DFT results

Pb5MgSe6 (C2/m) / HSE06 / average nearest-neighbor distance at the 6-coordinate Mg site: 2.837 Å